First-principles data

Task: estimate the r2SCAN result for La3NiIr2Sn3 (P-62m).
Answer: La 5d partial density of states at the Fermi level per eV per La atom 0.43, La 4f partial density of states at the Fermi level per eV per La atom 0.066, Ni 3d partial density of states at the Fermi level per eV per Ni atom 0.27, Ir 5d partial density of states at the Fermi level per eV per Ir atom 0.42, Sn 5s partial density of states at the Fermi level per eV per Sn atom 0.022 and Sn 5p partial density of states at the Fermi level per eV per Sn atom 0.29

Q: What does r2SCAN+rVV10 give for C12H12CoN4O4 (C2/c)?
A: The average volume per atom is 9.6 Å^3/atom.

Q: What does HSE06 give for LuSBr (Pmmn)?
A: The theoretical minimum direct energy gap is 3.80 eV and the bandgap calculated with spin–orbit coupling (SOC) is 3.72 eV.

Q: What does r2SCAN give for Y8In2Ga (C2/m)?
A: The average volume per atom is 29.1 Å^3/atom.